{"formula": "amorphous indium zinc oxide with an atomic In:Zn ratio of 1:3", "case": "O atom (bonded to 1 In and 3 Zn at 1.90 to 2.13 Å), defect-free, quenched sample 2", "xc": "DFT (r2SCAN)", "remark": "such values missed their lab check; a learned potential made the glass", "¹⁷O quadrupole coupling constant (C_Q) [MHz]": 1.77, "electric-field-gradient (EFG) asymmetry η": 0.60}